Hg3Al2Se6 (R3) / r2SCAN / r2SCAN electronic dielectric constant 7.19